triclinic ordered Zn0.5Hg0.5Se0.25Te0.5S0.25 (space group P1, No. 1) | r2SCAN (remark: doubtful: it includes the strain energy of another functional's geometry) | enthalpy of mixing ΔH_mix from the Cm end members Zn4SeTe2S and Hg4SeTe2S 5.975 meV per atom